[r²SCAN + SOC + Boltzmann transport with a constant mean free path] TiReSi [P-62m], geometry optimized at the r²SCAN level (remark: the same calculation in r2SCAN missed its lab check; so anisotropic that a polycrystal's value can lie far from the mean): apparent carrier conc. n_Hall at 295 K (from magnitude of avg. RH) = 0.379 ×10²² cm⁻³, Hall mobility μH at 295 K per nanometer of mean free path = 4.48 cm²/Vs
[r²SCAN-D4//ωB97X-D3(BJ)] gas-phase fragmentation of SiH(NSi2H6) into separated NSi2H6⁺ (isomerized) and SiH⁻ ions by inelastic electron scattering (remark: not checked against measurements): thermodynamic energy threshold E_thr at 0 K = 8.94 eV
[r²SCAN+rVV10] clean Cu(111), reaction [C2F3O2]* + HfCp(NMe2)3 → NMe2* + [C2F3O2]Hf(C5H5)(NMe2)2* (HfCp(NMe2)3 = (cyclopentadienyl)tris(dimethylamido)hafnium) at a full inhibitor layer of CF3COOH (bound by CF3COOH → C2O2F3* + ½ H2; 6.1 per nm²), slab cell with a surface area of 1.48 nm² (remark: not checked against measurements; a surface atom is drawn up, over an unknown barrier; an unconfirmed saddle; its electronic state is in doubt): energy of the transition state with respect to the separated reactants = 1.48 eV
[transition-state theory on r²SCAN+rVV10] NH2/NH-terminated amorphous Si3N4 (4.3 NH2/nm², 4.3 NH/nm²), reaction Ru(tmm)(CO)3 → Ru(tmm)(CO)2* + CO (Ru(tmm)(CO)3 = tricarbonyl(trimethylenemethane)ruthenium) at a full inhibitor layer of acetylacetone (enol) (bound by Hacac + NH2* → C5H7O2* + NH3; 3.4 per nm²), less one molecule per cell,, surface cell area 1.16 nm², p = 10 Pa (remark: not checked against measurements; from a constrained structure, not a true saddle; its edge-sharing tetrahedra may be unusually reactive; one patch of a glass that a learned potential made; the slab has a lower form; with estimated vibrations): log10 of the prefactor of the reaction from the adsorbed state in s⁻¹ at 250 °C = 13.5, base-10 logarithm of the unimolecular rate constant from the adsorbed state in s⁻¹ at 250 °C = -4.6
[LDA] wurtzite AlN with Ca on 16.7% of the cation sites and Ti on 16.7% of the cation sites, (0001) film at -2% biaxial strain, one quasi-random Al32Ca8Ti8N48 cell, single domain (remark: not checked against measurements): second-order elastic constant C11 = 300 GPa, second-order elastic constant C12 = 152 GPa, second-order elastic constant C13 = 128 GPa, second-order elastic constant C33 = 274 GPa, second-order elastic constant C44 = 71 GPa
[DD-PBE0 on HSE06 geometries] quartz (SiO2) [P3221], O-site vacancy neighboring a Hf atom occupying a Si lattice site (V_O–Hf_Si), charge -1, spin 1/2, about C1 symmetry, nucleus: Si with 4 O at 1.58 to 1.63 Å, 3.23 Å from the atom with the most spin (remark: a lower, rearranged state exists; the isotropic part lacks core polarization): isotropic part of the ²⁹Si hyperfine tensor = -12.9 MHz, silicon-29 dipolar hyperfine coupling constant (A∥ − A_iso)/2 = -0.85 MHz
[r²SCAN + Boltzmann transport with a constant mean free path] Nb4N5 [I4/m], geometry optimized at the r²SCAN level (remark: this method missed its lab check; so anisotropic that a polycrystal's value can lie far from the mean): apparent carrier conc. n_Hall at 295 K (from magnitude of avg. RH) = 1.15 ×10²² cm⁻³
[r²SCAN] GaAl7N8 [Cm], Hf atom occupying a Ga lattice site (Hf_Ga), ordered alloy: nearest-neighbour distance dNN of Hf (neighbour: N), charge +1 = 2.02 angstrom, off-center distance of the Hf dopant, charge state +1 = 0.06 angstrom, nearest-neighbour distance dNN of Hf (neighbour: N), charge 0 = 2.03 angstrom, off-center distance of the Hf dopant, charge state 0 = 0.21 angstrom
[RPBE on rescaled r²SCAN geometries] WC [P-6m2], free-standing [2-1-10] nanowire (d = 0.43 nm), 4 atoms per unit cell, composition W2C2 (remark: this method missed its lab check on elements' work functions; partly reconstructed from the ideal cut): work function Φ = 4.34 eV
[r²SCAN+rVV10] HF/GaN(10-10) (6.1 molecules nm⁻² adsorbed on the clean surface), A = 0.99 nm² per surface cell (remark: from a provisional projection): mean ICOHP per F-Ga bond, added F with 1 Ga neighbors = -7.02 eV, mean BO(F–Ga) by ICOBI, added F bonded to 1 Ga = 0.65
[RPBE//rev-vdW-DF2] elementary step CCC(C)CCHCO* + * → CHCC(C)CC* + CO* on Ru(10-11): barrier height from the adsorbed reactant to the transition state = 0.26 eV
[r²SCAN] polar orthorhombic (Pca21) ZrO2 with Ca on 3.12% of the cation sites, compensating vacancies on 1.56% of the O sites and uncompensated vacancies on 1.56% of the O sites, stress-free, one quasi-random Zr31CaO62 cell, uniform polarization reversal through the tetragonal structure (remark: the same calculation in r2SCAN+rVV10 missed its lab check; real films switch at far lower fields): ideal coercive field from the steepest point of the switching energy profile, forward = 7.8 MV/cm, ideal coercive field from the steepest point of the switching energy profile, backward = 5.5 MV/cm